(111)-oriented CsCl-type ErAu surface, Au-terminated, with Er beneath by DFT (r2SCAN) → work function Φ 3.57 eV